Computed values

1. indium gallium zinc oxide (InGaZnO4) (P2/m), N interstitial defect, Ga and Zn ordered in rows, charge +2, spin 1/2, about Cs symmetry, nucleus: In with 6 O at 2.11 to 2.23 Å, 4.46 Å from the atom with the most spin, mean of 2 alike: DD-PBE0 on HSE06 geometries (remark: the sign means little, as η is near 1) quadrupolar coupling constant C_Q of ¹¹⁵In 181 MHz
2. c-diindium trioxide, Cu dopant on an In site, charge -1, spin 1/2, on the In site with 6 O at a mean 2.19 Å, about C2 symmetry, nucleus: In with 6 O at 2.13 to 2.27 Å, 3.41 Å from the atom with the most spin, mean of 2 alike: r2SCAN on HSE06 geometries quadrupolar coupling constant C_Q of ¹¹⁵In 146 MHz, site spin magnetisation (Voronoi-cell integration) 0.000 electrons